First-principles data

Compound; Symmetry; Functional; Remark; E_form [eV/atom]
Y₃AlO₆; Cmc2₁; r2SCAN meta-GGA; -; -3.8
Zn4TeSSe2; Cm; DFT (PBEsol); -; -0.6
Be₂GaTi₃; P3̄m1; DFT (PBEsol); -; -0.2
ordered Nb₀.₈Ta₀.₂N; Amm2; r2SCAN meta-GGA; doubtful: it includes the strain energy of another functional's geometry; -1.4